Calculated properties

Co₃ZrB₂ in P6/mmm, hexagonal, B-site Ga, substitution level 1/12 | OFR2 | density of states within about 0.4 eV of the Fermi energy 0.527 states/eV per atom
Hf2Zr4FeSn2 in Amm2 | DFT (r2SCAN) | average volume per atom 21.1 Å3/atom
CuSrGe in P6₃/mmc, hexagonal, (112̄0)-oriented surface, film 8.3 angstroms in thickness | DFT (PBEsol) | surface energy per unit area 1.04 J m⁻²
Pd₃RuSi₄ in Pm, monoclinic | optPBE-vdW | ΔEf -0.48 eV atom⁻¹
Cu₂La₂O₅ in Pbam, orthorhombic, Cu-site Co, substitution level 1/8 | r²SCAN+rVV10 | density of states within about 0.4 eV of the Fermi energy 0.074 states/eV per atom | spin polarisation of the electronic states near the Fermi level -5.92 % | net μ_spin per cell 2 Bohr magnetons | maximum atom-resolved spin moment 2.263 Bohr magnetons
Hg₄SeTe₃ in Pmn2₁, orthorhombic, Se-site Cl, substitution level 1/4 | hybrid DFT (HSE06) | theoretical electronic gap between occupied and empty levels 0.000 eV
PdNb in C2/m, monoclinic, (100)-oriented surface, film 13.6 angstroms in thickness | hybrid DFT (HSE06) | density of states within about 0.2 eV of the Fermi energy 0.660 states/eV per atom
Al₂InBP₄ in C2, monoclinic, B-site Ga, substitution level 1/6 | SevenNet-l3i5 (machine-learned potential) | substitution energy E_sub -2.02 eV
Al₂Ta₅ZrC₄ in P3̄m1, trigonal, Ta-site W (site 3 of 3), substitution level 1/20 | MACE-MPA-0 (machine-learned potential) | substitution energy E_sub 1.59 eV
Mo₂SSe₃, 2D sheet | DFT (r2SCAN) (remark: doubtful) | E_vac − E_CBM 4.29 eV
chalcopyrite ZnGeAs₂ in I4̄2d, tetragonal, Ge-site Sn, substitution level 1/8 | DFT (r2SCAN) | a 5.703 Å | lattice parameter c 11.25 Å | average nearest-neighbor distance at the 4-coordinate dopant site 2.589 Å | lattice volume change on a per-atom basis 1.514 %
In₅As₂Sb₃ in Imm2, orthorhombic | DFT (PBEsol) | theoretical bandgap 0.00 eV; vs experimental value: InAs0.4Sb0.6 (alloy, F-43m): optical gap = 0.1 eV (298 K, approximate composition of gap minimum; may be raised by Moss-Burstein shift, optical absorption)
VBaF₆ in R3̄, rhombohedral | r²SCAN+SOC | net magnetic moment μ 0.12 μ_B/atom
SnGe₃Se₈ in C2, monoclinic, neutral missing Ge atom (site 1 of 2), 36-atom simulation cell | hybrid DFT (HSE06) | theoretical widest band gap in the vicinity of the Fermi level 1.520 eV | theoretical electronic gap between occupied and empty levels 1.520 eV
PbScBa₂O₆ in Fm3̄m, cubic, neutral interstitial H atom, 40-atom simulation cell | r²SCAN+SOC (remark: doubtful: the average over energy may be far from the value at the Fermi level itself, and can even change the other way) | density of states within about 0.4 eV of the Fermi energy 0.715 states/eV per atom
TaMo5 in P-3m1, (10-10) surface, 15.5 Å film | DFT (r2SCAN) | mean distance to the closest neighbouring atom 2.651 Å | film thickness measured between the outermost atomic centers 13.93 Å | shortest nearest-neighbor distance 2.497 Å